First-principles data

Crystal	Space group	System	Method	Remark	Result
SiCl<sub>3</sub>CH<sub>3</sub>_ads → SiCl<sub>2</sub>CH<sub>3</sub>_ads + Cl_ads on silicon-terminated NbSi<sub>2</sub>(10-12)	-	-	r²SCAN+rVV10//rev-vdW-DF2	the same calculation in rev-vdW-DF2 missed its lab check	activation barrier from the adsorbed reactant 0.62 eV; energy of the transition state relative to the gas-phase reactant 0.18 eV
single V atom on freestanding pristine monolayer 1T-ZrS<sub>2</sub>	-	adsorption configuration, supercell of 48 atoms excluding the adatom	r²SCAN+rVV10	the spin state depends on the k-mesh	highest filled level relative to the vacuum (on the atom's side) -5.05 eV; lowest empty level relative to the vacuum (on the atom's side) -4.88 eV
the gas-phase dissociation Cu(acac)2 → Cu(acac) + acac	-	acac: acetylacetonato	B2GP-PLYP-D3(BJ)//ωB97X-D3(BJ)	not checked against measurements	bond dissociation energy at 0 K 2.63 eV
gas-phase reaction SeHEt → SeH + Et	-	-	ωB97M(2)//PBE0-D3(BJ)	-	bond dissociation enthalpy at 298 K 267.0 kJ/mol
Si–H bond cleavage by H2O in the Si(GeH<sub>3</sub>)<sub>2</sub>(SiH<sub>3</sub>)–H cluster model of SiGe in aqueous solution	-	extra explicit H2O: 3, medium: pure water, mechanism: associative	LC-ωPBE-D3(BJ)/SMD//B3LYP-D4	this method missed its lab check	Gibbs energy of the reactant complex relative to the separated reactants (25 °C) 18.5 kJ/mol; Gibbs energy of the intermediate relative to the separated reactants (adduct, 25 °C) 125.0 kJ/mol; Gibbs energy of the second transition state relative to the separated reactants (Si-H breaks and 2 H transfers, 25 °C) 143.8 kJ/mol; Gibbs energy of the product complex relative to the separated reactants (25 °C) -20.7 kJ/mol
B2 CuSc	Pm-3m	r2SCAN-relaxed structure	LAK + Boltzmann transport with a constant relaxation time	the same calculation in r2SCAN missed its lab check on Hall coefficients for a constant mean free path	ordinary weak-field Hall coefficient at 295 K (negative if electron-like) 0.341 ×10⁻¹⁰ m³/C
the reaction AlH(CH3)* → AlH* + CH3* on Al-terminated Al3Ti(110)	-	-	rev-vdW-DF2	this method puts whole depositions too far uphill	reaction energy (each species adsorbed separately) 0.53 eV
fluorinated bixbyite Y2O3(111), with 3.1 bridging F per nm²	-	etch step *YF2 + *O + HF(g) + H2O(g) → *YF2-F + *O-H + H2O(g) (HF splitting its H-F bond over YF2 and O, with H2O as the proton's relay), 1.94 nm² cell	HSE06-D3(BJ)//r²SCAN+rVV10	not checked against measurements	co-adsorption energy of both molecules before reaction (negative if bound) -2.01 eV; reaction energy (from the separated reactants to the separated products) -1.59 eV; reaction energy (from the separated reactants to the separated products, at the best site found) -1.60 eV; reaction energy (from the separated reactants to the adsorbed products, before desorption) -2.64 eV; desorption energy of the gaseous product 1.05 eV
fcc Cu Σ11 (332)[1-10] symmetric tilt grain boundary containing Cl solute	-	solute coverage of one atom per 1.20 nm²	GGA-PBEsol	only its sign in r2SCAN was checked against measurements	Rice-Wang change in the work of separation per solute atom (negative if embrittling) (solute at its most stable site on either fracture surface) -3.02 eV
gas-phase reaction AlCl2(OSiH3) → AlCl2 + OSiH3	-	-	PBE0-D3(BJ)	not checked against measurements	bond dissociation enthalpy at 298 K 523.2 kJ/mol; reaction entropy at 298 K and 1 bar 153 J/(mol K)
polar orthorhombic (Pca21) HfO<sub>2</sub> with Sr on 3.12% of the cation sites and compensating vacancies on 1.56% of the O sites	-	(111) film with ε<sub>xx</sub> = ε<sub>yy</sub> = -2% in the film plane, one Hf<sub>31</sub>SrO<sub>63</sub> SQS supercell, homogeneous reversal via space group Pbcm, O atoms traversing the cation planes	r²SCAN	not checked against measurements	switching barrier 156.1 meV per formula unit; energy of the reversed state relative to the start, with the dopants left in place -1.2 meV per formula unit; spontaneous polarization (half the charge switched along c) 65.2 μC/cm²
S impurity at the coincidence-matched Rh(111)/Ta(110) (bcc) heterointerface	-	0.75 nm² of interface per solute atom, supercell with 6:5 surface cells, rotation angle 19.5°, in-plane strains in Ta of -0.4% and -2.4%	RPBE	the same calculation in r2SCAN missed its lab check; an idealized interface, with no sites tried inside the Ta; the conductor would break within itself first	Rice-Wang change in the work of separation per solute atom (negative if embrittling) (solute on the Rh fracture surface) -2.42 eV
α-Al2O3	R-3c	C on Al's site, charge 0, C3 symmetry, local vibrational mode: the only one, 2-fold degenerate	RPBE at r²SCAN's lattice	its lab check passed, but had no case like this	harmonic wavenumber 1055 cm-1
bare (110)-oriented molybdenum surface	-	C atom (bonded to H and 2 C, and to 2 Mo of the surface; one of 2 alike) of intact adsorbed Mo(C6H6)2, adsorbed at a surface density of 0.89 × 10¹⁴ per cm²	r²SCAN on r²SCAN+rVV10 geometries	partly dissociated, with a bond stretched by over 18%; at best metastable, as a reacted form is lower	Bader charge of C (ground state) -0.35 e; Bader charge of C (with the core hole, counting its charge) -1.23 e; adsorbate's gain of Bader electrons with the core hole (which overstates the charge transfer) 0.85; range of the initial-state C 1s shifts over the like atoms (highest less lowest) 0.11 eV
amorphous indium gallium zinc oxide with an atomic ratio of In:Ga:Zn = 3:1:2	-	O atom (neighbours Zn at 1.89 Å (which has 4 O), In at 2.06 Å (5 O), In at 2.14 Å (5 O), In at 2.52 Å (6 O); 3.4 Å from the defect) at an O vacancy (charge 0; the missing O was bonded to 2 In, 1 Ga and 1 Zn; nearest metals In at 1.5 Å, In at 1.7 Å, Ga at 2.3 Å, Zn at 2.9 Å and Ga at 3.4 Å)	r²SCAN with half a core hole	such values missed their lab check; a learned potential made the glass; includes a lasting rearrangement of the glass	shift of the onset of the O K-edge absorption (relative to the same atom without the defect) -0.23 eV; shift of the centroid of the O K-edge absorption (relative to the same atom without the defect) 0.12 eV
gas-phase dissociation Al(vinyl)Cl2⁺ → AlCl2⁺ + C2H3	-	-	ωB97M-V//ωB97X-D3(BJ)	not checked against measurements	dissociation energy at 0 K 1.95 eV